First-principles data

Compound; Space group; System; Functional; Remark; Result
dried amorphous SiO2, with strained, exposed Si and 1.4 free OH per nm²; -; "C atom (in C6H10; bonded to 3 H and C; one of 2 alike) of reacted 3-hexyne (inserted into a surface Si-O bond), coverage 0.69 per nm²"; r2SCAN ΔSCF on r2SCAN+rVV10 geometries; "not checked against measurements; one small patch, and a learned potential made the glass; the surface is metastable, as it has a lower form; other products may be lower"; "core-level C 1s binding-energy shift (relative to C bonded to 3 H and C in gaseous hexyne) -0.15 eV; initial-state part of the C 1s shift (relative to C bonded to 3 H and C in gaseous hexyne) 0.68 eV; final-state (screening) part of the C 1s shift (relative to C bonded to 3 H and C in gaseous hexyne) -0.83 eV"
cubic BAs; -; Na replacing B, with the pure elements as reservoirs; HSE06 hybrid DFT; not checked against measurements; "formation energy at the VBM for charge state +1 4.71 eV; formation energy at the VBM for charge state -1 6.09 eV; formation energy at the VBM for charge state -2 7.55 eV"
symmetric tilt grain boundary in hcp Ru with tilt axis [1-210] and grain boundary plane (40-41); -; -; r2SCAN meta-GGA; this method missed its lab check; "E_GB 1.8 J m-2; area-normalised excess volume 0.23 Å"
the reaction Rh(acac)(CO)* → Rh(acac)* + CO* on Si-terminated MnP-type RhSi(011) (axes b < a < c); -; acac: acetylacetonate; r2SCAN+rVV10//rev-vdW-DF2; this method puts whole depositions too far uphill; reaction energy for separately adsorbed reactants and products 0.09 eV
bare W(110); -; "C atom (bonded to H, 2 C and Hf; one of 5 alike) of intact adsorbed HfCp(NMe2)3, coverage 0.88 per nm²"; PBEsol ΔSCF on r2SCAN+rVV10 geometries; "its lab check passed, but had no case like this; the hole is probably overscreened in this small cell; a charge-transfer final state, so the main line may lie higher"; C 1s binding energy (referenced to the Fermi level, calibrated to one measured line) 285.20 eV
amorphous InGaZnO4; -; "In atom (bonded to 5 O and 1 H; to 5 O without the defect; 2.10 Å from the defect) at interstitial H (charge -1; as H on metal; nearest metals Zn at 1.7 Å, In at 2.1 Å, Zn at 2.9 Å, Ga at 3.0 Å and In at 3.2 Å)"; r2SCAN meta-GGA; "not checked against measurements; a learned potential made the glass; usually not the lowest form at this charge; includes a lasting rearrangement of the glass; without the cell's charged background, about 0.2 eV higher per unit of positive charge; with the core hole its sign may differ"; "In 1s binding energy shift in the initial-state approximation, relative to the In mean in the pristine film -0.20 eV; defect-induced initial-state shift in the In 1s binding energy of the same atom 0.13 eV"
As2Se3; C2/m; interstitial Al; HSE06 hybrid DFT; this charge state isn't settled; "closest aluminum–selenium distance, charge state +3 2.53 Å; closest aluminum–selenium distance, charge state +1 2.38 Å"
pristine (010) facet of Pnma NiSi (smallest lattice constant b); -; "Cl atom (in ClSi; bonded to Si) of reacted SiCl2 (split into ClSi (on Ni and Si) and Cl (on Si)), coverage 0.89 per nm²"; PBEsol ΔSCF on r2SCAN+rVV10 geometries; "not checked against measurements; the thin slab distorts; the surface is metastable, as it has a lower form; other products may be lower"; Cl 2p3/2 XPS chemical shift referenced to Cl bonded to Si in the free SiCl₂ molecule after addition of the adsorbate-free surface's work function -2.87 eV
wurtzite AlN with Zn on 12.5% of the cation sites and Hf on 12.5% of the cation sites; -; stress-free, one quasi-random Al36Zn6Hf6N48 cell; HSE06 hybrid DFT; this method missed its lab check; computed bandgap (counting any defect levels) 3.1 eV
short-circuited MoSi₂(110)/wurtzite AlN(0001)/MoSi₂(110) capacitor; -; 8 cation planes thick, tetragonal MoSi2 strained to fit the film, abrupt single-domain model, polarized from bottom to top, with one N moved from the film's outermost layer into the electrode at the top interface, one per 75 Å², neutral cell, planes counted from the interface that the polarization points away from; r2SCAN+rVV10; "not checked against measurements; an electrode reconstructed"; "local density of states at the Fermi energy in cation plane 1 0.0039 per eV per cation; local density of states at the Fermi energy in cation plane 2 0.00032 per eV per cation; local density of states at the Fermi energy in cation plane 3 4.1e-05 per eV per cation; local density of states at the Fermi energy in cation plane 4 9.6e-06 per eV per cation; local density of states at the Fermi energy in cation plane 5 3.9e-05 per eV per cation; local density of states at the Fermi energy in cation plane 6 0.00052 per eV per cation"
WO3; P21/c; interstitial Li; DD-RSH-CAM; -; "closest lithium–oxygen distance, charge state +1 2.21 Å; closest lithium–oxygen distance, charge state 0 1.98 Å"
amorphous oxide with a metal composition of In:Ga:Zn = 1:3:2; -; "Ga atom (bonded to 4 O; 3.95 Å from the defect) at interstitial H (charge +1; as a hydroxyl; nearest metals Ga at 2.4 Å, Zn at 2.5 Å, Ga at 2.9 Å, In at 3.0 Å and In at 3.0 Å)"; r2SCAN meta-GGA; "such values missed their lab check; a learned potential made the glass"; "⁷¹Ga quadrupole coupling C_Q (eQV_zz/h) 18.0 MHz; quadrupole asymmetry parameter η 0.74"
clean monoclinic ZrO₂(-111) surface; -; F atom (bonded to C, and to Zr of the surface) of intact adsorbed hexafluoroacetylacetone (enol), coverage 0.75 per nm²; PBEsol ΔSCF on r2SCAN+rVV10 geometries; "its lab check passed, but had no case like this; at best metastable, as a reacted form is lower"; F 1s BE (vs. E_vac of the adsorbate-free surface, one-point calibration to experiment) 692.67 eV
gas-phase ion-pair formation e⁻ + ZrCp(NMe2)3 → ZrCp(NMe2)2⁺ + NMe2⁻ + e⁻; -; -; PBE0-D3(BJ)//ωB97X-D3(BJ); not checked against measurements; minimum energy thermochemically required for the reaction at 0 K 8.22 eV
a-HfO₂ slab with 6.7 surface OH per nm²; -; "reaction O-H* + HfCp(NMe2)3 → O-Hf(C5H5)(NMe2)2* + HNMe2 (HfCp(NMe2)3 = (cyclopentadienyl)tris(dimethylamido)hafnium) at a full inhibitor layer of butylamine (bound by BuNH2 + OH* → C4H10N* + H2O; 4.2 per nm²), 1.19 nm² cell"; ωB97M-V//r2SCAN+rVV10; "not checked against measurements; a surface atom is drawn up, over an unknown barrier; one patch of a glass that a learned potential made; the separated products may be too high"; ΔE_rxn (separated reactants → separated products) 1.58 eV
amorphous Ga-Zn oxide (Ga:Zn = 5:1); -; "O atom (bonded to 3 Ga and 1 Zn; to 3 Ga without the defect; 3.72 Å from the defect) at an O vacancy (charge +2; the missing O was bonded to 3 Ga; nearest metals Ga at 2.3 Å, Ga at 2.3 Å, Ga at 2.6 Å, Ga at 2.8 Å and Ga at 3.5 Å)"; r2SCAN meta-GGA; "not checked against measurements; a learned potential made the glass; without the cell's charged background, about 0.2 eV higher per unit of positive charge; with the core hole its sign may differ"; "O 1s binding energy shift in the initial-state approximation, relative to the O mean in the pristine film -0.40 eV; defect-induced initial-state shift in the O 1s binding energy of the same atom 0.02 eV"